[DFT-r2SCAN] Al1 C1 Ti2 (R-3m, No. 166), (11-20)-plane biaxial strain: -1%: DOS near EF (about ±0.2 eV) = 0.322 states/eV per atom, mean Fermi speed = 4.384 10⁵ m/s, total energy per atom referenced to zero strain = 3.005 meV atom⁻¹, mean in-plane normal stress in the tension-positive convention = -3.482 GPa
[MS2] Ga1 Ir2 Zn1 (Fm-3m, No. 225): DOS near EF (about ±0.2 eV) = 0.228 states/eV per atom, mean Fermi speed = 10.22 10⁵ m/s
[PBEsol+SOC] Fe2 Ga2 S5 (P-3m1, No. 164) (remark: not the ground state): DOS near EF (about ±0.2 eV) = 0.783 states/eV per atom, largest local magnetic moment (spin contribution) = 3.236 μB, highest atom-resolved orbital moment mL in absolute value = 0.104 μB
[rev-vdW-DF2] Sn2 Te6 Ti1 (C2/m, No. 12): DOS near EF (about ±0.2 eV) = 0.637 states/eV per atom